Simulation summary

RuAl2 (I4/mmm) by TPSS (remark: doubtful: it includes the strain energy of another functional's geometry) → heat of formation -0.68 eV/atom